Simulation summary

HSE06 gives orthorhombic zinc silicon nitride (#33) a least vertical distance from the electrons' band to the next, near its edge, in HSE06, up to 5 eV of 1.90 eV.
HSE06 predicts that double perovskite Ba2O6ScTa has a least vertical distance from the electrons' band to the next, near its edge, in HSE06, up to 5 eV of 0.00 eV.
HSE06 predicts that O11Sb2Ti4 (#15) has a least vertical distance from the electrons' band to the next, near its edge, in HSE06, up to 5 eV of 0.00 eV.
HSE06 predicts that barium digermanate (#64) has a least vertical distance from the electrons' band to the next, near its edge, in HSE06, up to 5 eV of 0.58 eV.
HSE06 predicts that Sr2CaWO6 (Pmmn) has a least vertical distance from the electrons' band to the next, near its edge, in HSE06, up to 5 eV of 0.00 eV.
HSE06 predicts that Zn2InPN4 (I-4) has a least vertical distance from the electrons' band to the next, near its edge, in HSE06, up to 5 eV of 1.85 eV.
HSE06 gives ordered Ga0.75Al0.25P (#121) (carriers: electrons) a least vertical distance from the electrons' band to the next, near its edge, in HSE06, up to 5 eV of 0.00 eV.
HSE06 predicts that LuGa(BO3)2 (R-3) has a least vertical distance from the electrons' band to the next, near its edge, in HSE06, up to 5 eV of 1.50 eV.